Simulation summary

* ZnHgSn2As4 in I-4, tetragonal: DFT-HSE06 ΔE_mix vs. I-42d HgSnAs2 and I-42d ZnSnAs2 6.205 meV per atom
* ZrCdGa2 in P4/mmm, tetragonal: DFT-HSE06 wavenumber of the lowest-lying optical phonon at the Brillouin zone centre (negative if imaginary) 115.2 cm^-1
* Ca4RuIrRh2N4 in Fmmm, orthorhombic: PET-MAD-S 1.6 (machine-learned potential) formation energy per atom -0.71 eV atom⁻¹
* GeSi7 in Amm2: DFT-PBEsol bulk modulus B_0 91 GPa
* Rb4KAgTe2H2 in I4/mmm, tetragonal: BLYP formation energy per atom -0.71 eV atom⁻¹
* LaGaIn2O6 in R-3, rhombohedral: DSH computed lowest direct band-gap energy E_dir 5.433 eV
* SnZrCl6 in R-3, rhombohedral, +0.8% uniaxial strain parallel to [0001]: DFT-HSE06 computed lowest direct band-gap energy E_dir 3.376 eV, strain energy 0.112 meV per atom, applied uniaxial stress (σ > 0 for tension) 0.148 GPa
* Sc2InAuO6 in P-1, triclinic: DFT-PBEsol bulk modulus B_0 172 GPa
* PdNi2Al in P4/mmm, tetragonal, uniaxial strain ∥ [001]: -1.5%, transverse dimensions constant: DFT-HSE06 (remark: without LO-TO splitting) ω_max(Γ) 297 cm^-1
* Pt2AgAu in P2/m, monoclinic, (001) in-plane biaxial strain of +2%, no out-of-plane cell relaxation: DFT-r2SCAN average nearest-neighbor distance 2.859 Å, shortest Ag–neighbor distance in the first coordination shell 2.859 Å, longest Ag–neighbour distance in the first coordination sphere 2.896 Å
* LaLuNiCu in Amm2: DFT (LDA) average DOS within approximately ±0.2 eV of the Fermi level 0.773 states/eV per atom, Fermi-surface average of v_F 3.203 10⁵ m/s
* Ti2Se in P6_3/mmc, hexagonal: MACE-MPA-0 (machine-learned potential) wavenumber of the lowest-lying optical phonon at the Brillouin zone centre (negative if imaginary) 79.38 cm^-1
* PdNiGe in P4/nmm, tetragonal, (110) in-plane biaxial strain of +1.5%, no out-of-plane cell relaxation: DFT-HSE06 wavenumber of the lowest-lying optical phonon at the Brillouin zone centre (negative if imaginary) 98.30 cm^-1
* Ta4AlC2As in P-6m2: DFT-HSE06 formation energy per atom -0.67 eV atom⁻¹
* Mg2PdIn in P4/mmm, tetragonal: WC average DOS within approximately ±0.2 eV of the Fermi level 0.323 states/eV per atom, Fermi-surface average of v_F 10.03 10⁵ m/s
* AlB2As3 in I-4m2, tetragonal: DFT-PBEsol average volume per atom 16.4 A^3/atom